HfNi4Al3 [R-3m], Si substituting for Al (8-fold site), 1 in 12 by PBEsol → density of states within about 0.4 eV of the Fermi level 0.540 states/eV per atom
hexagonal Y₆NiSn₂ [P6̄2m, hexagonal], Ge_Sn center, on 1 of 6 sublattice sites by vdW-DF2 → density of states within about 0.4 eV of the Fermi level 1.359 states/eV per atom
tetragonal TaVPd₆ [P4/mmm, tetragonal], Mo_V center, on 1 of 4 sublattice sites by HSE06 → density of states within about 0.4 eV of the Fermi level 0.248 states/eV per atom, net spin moment of the cell 9.998 μB, largest spin moment on one atom 2.487 μB
ZrPtSe2Te2 [P3m1], neutral Zr-on-Pt antisite (next to 3 Se and 3 Te), 36-atom cell by r2SCAN → density of states within about 0.4 eV of the Fermi level 0.326 states/eV per atom
tetragonal Ni₄AgAl₅ [P4/mmm, tetragonal] by r2SCAN → density of states within about 0.4 eV of the Fermi level 0.345 states/eV per atom
CaPt2In7 [Fmmm], Zn substituting for In (12-fold site), 1 in 21 by PBEsol (remark: doubtful: it relaxed to a cell whose proportions differ from the given one's by over 8%) → density of states within about 0.4 eV of the Fermi level 0.380 states/eV per atom
φ-AgIn₂ [I4/mcm, tetragonal], W_Ag center, on 1 of 8 sublattice sites by LDA → density of states within about 0.4 eV of the Fermi level 0.503 states/eV per atom
rhombohedral Al₄Zr₂C₅ [R3̄m, rhombohedral], Bi_Zr center, on 1 of 6 sublattice sites by PBEsol → density of states within about 0.4 eV of the Fermi level 0.223 states/eV per atom
tetragonal ordered Cs₀.₅Rb₀.₅CdSb [P4mm, tetragonal], In_Cd center, on 1 of 8 sublattice sites by PBEsol → density of states within about 0.4 eV of the Fermi level 0.101 states/eV per atom
post-perovskite CaIrO₃, Sb_Ir center, on 1 of 6 sublattice sites by PBEsol → density of states within about 0.4 eV of the Fermi level 0.429 states/eV per atom
trigonal NbSn₃S₈ [P3m1, trigonal] by BEEF-vdW → density of states within about 0.4 eV of the Fermi level 0.217 states/eV per atom
orthorhombic EuPt₂Si₂ [Fmmm, orthorhombic], neutral Eu_Pt center, 30-atom supercell by PBEsol (remark: doubtful: the average over energy may be far from the value at the Fermi level itself, and can even change the other way) → density of states within about 0.4 eV of the Fermi level 1.608 states/eV per atom
Zn3Al [I4/mmm] by PBEsol → density of states within about 0.4 eV of the Fermi level 0.296 states/eV per atom
trigonal TaSn₂ [P3₁12, trigonal], neutral Ta_Sn center, 27-atom supercell by r2SCAN → density of states within about 0.4 eV of the Fermi level 0.407 states/eV per atom
triclinic Ca₂AgTeO₆ [P1, triclinic], S_O center (site 4 of 6), on 1 of 18 sublattice sites by PBEsol → density of states within about 0.4 eV of the Fermi level 0.264 states/eV per atom
triclinic Gd₂Co₂B₃C [P1, triclinic] by r2SCAN → density of states within about 0.4 eV of the Fermi level 0.478 states/eV per atom, spin polarisation near the Fermi level 5.08 %, largest spin moment on one atom 7.029 μB, energy of mixing from GdCoC2 and GdCoB2 in the Cc structure 4.369 meV/atom
monoclinic SrIrCuO₅ [C2/c, monoclinic], neutral v_O center (site 2 of 3), 32-atom supercell by BEEF-vdW → density of states within about 0.4 eV of the Fermi level 0.655 states/eV per atom, spin polarisation near the Fermi level 1.43 %, net spin moment of the cell 3.666 μB, largest spin moment on one atom 0.592 μB
trigonal ScAgGa [P31m, trigonal], neutral Sc_Ga center, 27-atom supercell by HSE06 → density of states within about 0.4 eV of the Fermi level 0.355 states/eV per atom
La3N2S [P-3m1], neutral S vacancy, 24-atom cell by SCAN+rVV10 → density of states within about 0.4 eV of the Fermi level 0.370 states/eV per atom
monoclinic W₂Nb₂VCr₃C₆ [Pm, monoclinic] by HSEsol → density of states within about 0.4 eV of the Fermi level 0.453 states/eV per atom
La3InO3 [C2/m], neutral In vacancy, 28-atom cell by vdW-DF (remark: doubtful) → density of states within about 0.4 eV of the Fermi level 0.313 states/eV per atom
AuCu5Sn5Bi [P1], neutral Au interstitial, 24-atom cell by r²SCAN+SOC → density of states within about 0.4 eV of the Fermi level 0.333 states/eV per atom
rhombohedral Zr₅S₈ [R3̄m, rhombohedral], Te_S center (4-fold site), on 1 of 32 sublattice sites by HISS (remark: doubtful: the cell isn't fully relaxed) → density of states within about 0.4 eV of the Fermi level 0.202 states/eV per atom
IrPtCuAl [F-43m], Fe substituting for Pt, 1 in 8 by r²SCAN+rVV10 → density of states within about 0.4 eV of the Fermi level 0.354 states/eV per atom, spin polarisation near the Fermi level -19.15 %, net spin moment of the cell 3.896 μB, largest spin moment on one atom 3.182 μB
La3In5 [Cmcm], Ga substituting for In (site 2 of 3), 10% Ga by r2SCAN → density of states within about 0.4 eV of the Fermi level 0.693 states/eV per atom
Sr2Pd4CuSi3 [P-4m2], Ga substituting for Si (4-fold site), 1 in 12 by PBEsol → density of states within about 0.4 eV of the Fermi level 0.504 states/eV per atom
orthorhombic SnS [Amm2, orthorhombic], Al_Sn center (4-fold site), with 8.33% aluminum by TM → density of states within about 0.4 eV of the Fermi level 0.184 states/eV per atom
trigonal Au₅Cu₃Sn₈ [P3̄m1, trigonal], Si_Sn center (site 4 of 4), on 1 of 24 sublattice sites by HISS → density of states within about 0.4 eV of the Fermi level 0.287 states/eV per atom
orthorhombic Y₆RuRh₅ [Cmmm, orthorhombic] by SG4 → density of states within about 0.4 eV of the Fermi level 0.421 states/eV per atom
hexagonal Ti₂NAs [P6₃/mmc, hexagonal], neutral v_N center, 32-atom supercell by r²SCAN+SOC → density of states within about 0.4 eV of the Fermi level 0.478 states/eV per atom
trigonal Ni₃Au₂CuSn₆ [P3̄1m, trigonal], neutral Auᵢ center, 36-atom supercell by BEEF-vdW → density of states within about 0.4 eV of the Fermi level 0.413 states/eV per atom
tetragonal Ti₉InPd₁₇ [I4mm, tetragonal] by r2SCAN → density of states within about 0.4 eV of the Fermi level 0.529 states/eV per atom